Calculated properties

Q: What does PBEsol give for Cd2LaNaP4Zn2 in Pm?
A: The electron effective mass m* is 0.26 m_e.

Q: What does PBE+D3(BJ) give for ordered W0.25Mo0.75S2 in Cm (remark: doubtful)?
A: The electron effective mass m* is 0.63 m_e.

Q: What does LDA give for C9GeSi5Sn3 in P31m?
A: The electron effective mass m* is 0.29 m_e.

Task: estimate the SCAN result for Ta2VNbO10 in Amm2.
Answer: electron effective mass m* 1.38 m_e